| formula | symmetry | functional | remark | highest phonon wavenumber at q = 0 (without LO–TO splitting) [cm-1] |
|---|---|---|---|---|
| CaGeBr4 | #12 | vdW-DF2 | without LO-TO splitting | 209 |